r²SCAN+rVV10 run on amorphous SiO2 with surface trimethylsilyloxy (2.1 nm⁻²) and OH (2.1 nm⁻²) species, band of the symmetric Si-O stretch of OH bonded to Si (mixed with the bend of OH bonded to Si; motion of the slab's own bonds; one mode per cell), slab model with a cell area of 1.5 nm² (remark: one small patch, and a learned potential made the glass) finished: mean length of the bonds involved in the stretch = 1.617 Å, k_∥ (Cartesian, interatomic, along the bond) = 28.2 eV/Å², band composition (share of the assigned motion) = 31 %
rev-vdW-DF2 run on otherwise H-covered Si(110), band of the Si-H stretch of SiH bonded to three Si (2 modes per cell) at the reacting site before the step Cl* + H* → HCl(g) (at two bonded surface atoms (Si-Cl and Ge-H)), 1.3 nm² cell finished: mean length of the bonds involved in the stretch = 1.503 Å
r²SCAN+rVV10 run on bare beta-Si3N4 (0001), band of the C-H stretch of CH3 bonded to C (the highest in wavenumber of 3 such; one mode per cell) at the reacting site after the step Hf(NEtMe)4 → Hf(NEtMe)3* + NEtMe*, slab model with a cell area of 1.5 nm² (remark: the product may have lower forms) finished: mean length of the bonds involved in the stretch = 1.090 Å, k_∥ (Cartesian, interatomic, along the bond) = 31.2 eV/Å²